β-Si3N4 in P63/m, +2% uniaxial strain along [1-100]; DFT (PBE); lattice constant c 2.919 Å; density 3.104 g/cm³; mean distance to the nearest neighbour 1.749 Å; shortest distance from Si to its first shell of neighbours 1.747 Å; longest distance from Si to its first shell of neighbours 1.762 Å; mean transverse strain -0.522 %; vs measured: unstrained Si3N4 (β (hP14), P63/m): a = 7.608, c = 2.911 Å; unstrained Si3N4 (β, P63/m): density 3200 kg/m³
boron antimonide in P63/mmc, #194; rev-vdW-DF2 (remark: doubtful); lattice constant c 7.778 Å